{"compound": "Ca5ZnO6", "space_group": "C2/m", "system": "(010) surface, 10.0 Å film", "method": "PBEsol", "electron affinity (EA) [eV]": 1.37}
{"compound": "tetragonal Cs4CrTe4 (110) surface", "space_group": "I-42m", "system": "5.3 Å film", "method": "PBEsol", "electron affinity (EA) [eV]": 2.98}
{"compound": "orthorhombic InGaAs2 (010) surface", "space_group": "Pmc2_1", "system": "21.6 Å film", "method": "r2SCAN+D3(BJ)", "electron affinity (EA) [eV]": 4.19}
{"compound": "monoclinic LiP (010) surface", "space_group": "P2_1/c", "system": "4.9 Å film", "method": "HSEsol", "electron affinity (EA) [eV]": 4.03}
{"compound": "trigonal Ga4NP2Sb (11-20) surface", "space_group": "P3m1", "system": "5.7 Å film", "method": "SOGGA", "electron affinity (EA) [eV]": 4.32}
{"compound": "orthorhombic Pb3SeTe2 (010) surface", "space_group": "Pmmn", "system": "9.5 Å film", "method": "SG4", "electron affinity (EA) [eV]": 3.68}
{"compound": "CaPb2Br6", "system": "neutral Pb-on-Br antisite (next to 3 Pb) in a sheet, 27-atom cell", "method": "WC", "remark": "doubtful", "electron affinity (EA) [eV]": 4.62}
{"compound": "ramsdellite TiO2 (100) surface", "space_group": "Pnma", "system": "18.8 Å film", "method": "HSE03", "electron affinity (EA) [eV]": 4.96, "experiment": "TiO2 (phase not stated): electron affinity = 4.2 eV (approximate, solar cell photoanode)"}
{"compound": "InGa2AlP4", "space_group": "P3m1", "system": "(11-20) surface, 3.9 Å film", "method": "r²SCAN", "electron affinity (EA) [eV]": 3.70}
{"compound": "cubic PbS2 (001) surface", "space_group": "Pa-3", "system": "10.3 Å film", "method": "HSE12", "electron affinity (EA) [eV]": 2.82}
{"compound": "trigonal LiTl2GaF6 (11-20) surface", "space_group": "P-3m1", "system": "11.7 Å film", "method": "PBEsol", "electron affinity (EA) [eV]": 2.53}
{"compound": "tetragonal Ba4SbTe2Cl (100) surface", "space_group": "I4/mmm", "system": "6.9 Å film", "method": "N12", "electron affinity (EA) [eV]": 2.01}
{"compound": "orthorhombic TlPS3 (110) surface", "space_group": "Immm", "system": "5.1 Å film", "method": "HSE06", "electron affinity (EA) [eV]": 3.29}
{"compound": "monoclinic SrSnS2 (001) surface", "space_group": "P2_1/m", "system": "11.8 Å film", "method": "HSE06", "electron affinity (EA) [eV]": 1.97}
{"compound": "Sb6S4Se2Te3", "space_group": "Cm", "system": "sheet, 1 layer", "method": "HLE17", "remark": "doubtful", "electron affinity (EA) [eV]": 5.34}
{"compound": "SrSn2Te3", "space_group": "Immm", "system": "(010) surface, 9.6 Å film", "method": "LDA", "electron affinity (EA) [eV]": 3.64}
{"compound": "Ge3SSeTe", "space_group": "Cm", "system": "(010) surface, 4.0 Å film", "method": "PBEsol", "electron affinity (EA) [eV]": 3.97}
{"compound": "orthorhombic BeCd2O3 (110) surface", "space_group": "Cmc2_1", "system": "10.0 Å film", "method": "SG4", "electron affinity (EA) [eV]": 4.75}
{"compound": "rhombohedral HgAsP (11-20) surface", "space_group": "R3m", "system": "5.2 Å film", "method": "HSE06", "electron affinity (EA) [eV]": 3.71}
{"compound": "trigonal YCu3P2 (11-20) surface", "space_group": "P-3m1", "system": "5.9 Å film", "method": "HSE06", "remark": "doubtful", "electron affinity (EA) [eV]": 4.05}
{"compound": "rhombohedral CaHfO3 (11-20) surface", "space_group": "R-3", "system": "8.3 Å film", "method": "r²SCAN", "electron affinity (EA) [eV]": 1.96}
{"compound": "monoclinic CsPdBr3 (010) surface", "space_group": "C2/m", "system": "21.4 Å film", "method": "HSE12+SOC", "electron affinity (EA) [eV]": 4.21}
{"compound": "orthorhombic CuGeO3", "system": "2D sheet, 1 layer", "method": "HSE03", "remark": "not the ground state", "electron affinity (EA) [eV]": 4.89}
{"compound": "Mn2GeI6", "space_group": "P-31m", "system": "sheet, 1 layer", "method": "HSE06", "remark": "not the ground state", "electron affinity (EA) [eV]": 2.80}